{"compound": "monoclinic Nb6C", "space_group": "P2_1/m, No. 11", "method": "r2SCAN", "formation energy [eV/atom]": -0.22}
{"compound": "BiScO2", "space_group": "R-3m", "method": "r2SCAN+rVV10", "formation energy [eV/atom]": -2.60}
{"compound": "monoclinic ZnCr2(PO4)2", "space_group": "C2/c, No. 15", "method": "r2SCAN+U", "volume [Å³/atom]": 12.2}
{"compound": "monoclinic PdCrSe3", "space_group": "P2/m, No. 10", "method": "r2SCAN+rVV10", "calculated band gap [eV]": 0.00}
{"compound": "SrZr2VN5", "space_group": "Imm2", "method": "r2SCAN", "magnetic moment [μB/atom]": 0.00}
{"compound": "tetragonal CsFeO2", "space_group": "P4_2/mnm, No. 136", "method": "r2SCAN+U", "bulk modulus [GPa]": 50}
{"compound": "SrSn2", "space_group": "P-3m1", "system": "start: HSE06", "method": "G₀W₀@HSE06 with spin-orbit coupling", "margin of the class by G0W0 [eV]": 0.80, "inversion energy by G0W0 (negative if inverted) [eV]": -1.04, "lasting inversion energy by G0W0 [eV]": -0.80}
{"compound": "trigonal MnBr2", "space_group": "P-3m1, No. 164", "method": "r2SCAN+U+rVV10", "magnetic moment [μB/atom]": 0.00}
{"compound": "Ba3HfO5", "space_group": "P4/ncc", "method": "r2SCAN", "magnetic moment [μB/atom]": 0.00}
{"compound": "tetragonal NaSrMgBiSe", "space_group": "P4/nmm, No. 129", "method": "vdW-DF3-opt2", "density [g/cm³]": 4.85, "energy above competing phases [meV/atom]": 36}
{"compound": "orthorhombic Li13Ti15C135", "space_group": "Cmmm, No. 65", "method": "r2SCAN", "formation energy [eV/atom]": -0.16}
{"compound": "rhombohedral Y3GaO6", "space_group": "R-3, No. 148", "method": "r2SCAN+U", "magnetic moment [μB/atom]": 0.00}
{"compound": "hexagonal Cs3AgO", "space_group": "P6_3/mmc, No. 194", "method": "r2SCAN", "density [g/cm³]": 4.27, "energy above competing phases [meV/atom]": 28, "cohesive energy [eV/atom]": 2.23}
{"compound": "Ag5TiS4", "space_group": "P-1", "method": "r2SCAN+rVV10", "formation energy [eV/atom]": -0.42}
{"compound": "La(TeO2)(SO4)", "space_group": "P-421m", "method": "r2SCAN+rVV10", "remark": "the magnetic order is undecided", "largest atomic moment [μB]": 0.13, "magnetisation [T]": 0.08}
{"compound": "ScNb3B8", "space_group": "P6/mmm", "system": "(10-11) surface", "method": "r2SCAN", "work function [eV]": 3.91}
{"compound": "hexagonal ScNi5", "space_group": "P6/mmm, No. 191", "system": "(11-22) surface plane", "method": "r2SCAN", "surface energy [J/m2]": 2.28}
{"compound": "Y2Fe4SnGe3", "space_group": "Amm2", "method": "r2SCAN", "shear modulus [GPa]": 47, "Young's modulus [GPa]": 122}
{"compound": "monoclinic SrPtSe2", "space_group": "C2/m, No. 12", "method": "r2SCAN", "calculated least direct gap [eV]": 0.45}
{"compound": "Au7As3", "space_group": "Cmc21", "system": "no spin", "method": "r2SCAN+rVV10", "formation energy [eV/atom]": 0.15}
{"compound": "hexagonal Nb2VN3", "space_group": "P-62m, No. 189", "method": "r2SCAN", "density [g/cm³]": 7.09, "cohesive energy [eV/atom]": 6.61, "states at Fermi level [per eV per atom]": 0.201}
{"compound": "hexagonal Ca3FeO5", "space_group": "P6_3/mmc, No. 194", "system": "(10-10) surface plane", "method": "r2SCAN", "ionization potential [eV]": 5.24}
{"compound": "monoclinic CuGa2VN4", "space_group": "Pc, No. 7", "method": "r2SCAN", "magnetic moment [μB/atom]": 0.00}
{"compound": "trigonal BiSnTe", "space_group": "P-3m1, No. 164", "method": "r2SCAN+rVV10", "bulk modulus [GPa]": 28}